Computed values

Q: What does SevenNet-l3i5+D3(BJ) (machine-learned potential) give for ordered Hf0.75Zr0.25S2 (space group #12)?
A: The mean atomic volume is 22 Å^3/atom.

Q: What does EAM (force field) give for MgCu3 (space group #166) (remark: without LO-TO splitting)?
A: The maximum zone-center phonon frequency (no LO-TO splitting) is 262 cm^-1.

Q: What does GGA-PBEsol give for WSnS4 (space group #74)?
A: The a is 6.650 angstrom, the b is 7.557 angstrom, the length of lattice vector c is 10.66 angstrom, the theoretical density is 5.342 g/cm³, the nearest-neighbor distance averaged over all atoms is 2.425 angstrom and the mean nearest-neighbour (NN) distance of tin for a coordination number of 6 is 2.630 angstrom.

Task: estimate the DFT-LDA result for the MnGe (001) surface (space group #198) (6.9 Å thin film).
Answer: magnetization M 0.9 μB per atom

Q: What does DFT-LDA give for a sheet of HfSnTeSSe2 (remark: doubtful: it includes the strain energy of another functional's geometry)?
A: The E_form is -0.7 eV per atom.

Q: What does GGA-PBEsol give for the (010) surface of GeSiO4 (space group Cmmm) (9.2 Å film)?
A: The electron affinity (EA) is 5.5 eV.

In the lab, ZrO2 (P42/nmc) shows a density of 6.1 g/cm³ (tetragonal, theoretical density).
Task: estimate the GGA-PBEsol result for ZrO2 (space group P42/nmc).
Answer: theoretical density 6.195 g/cm³ and mean nearest-neighbour (NN) distance of zirconium for a coordination number of 4 2.068 angstrom

Task: estimate the GGA-PBE result for the Ti3CN2 (010) surface (space group #15) (9.0 Å thin film) (remark: doubtful: it includes the strain energy of another functional's geometry).
Answer: surface energy per unit area 3.4 J/m2